Calculated properties

Formula & Space group & Theory & Volume [A^3/atom] \\
\hline
SrPd9Sb2 & I41/amd, No. 141 & r2SCAN & 18.0 \\
ZnRh5S8 & F-43m, No. 216 & r2SCAN & 17.4 \\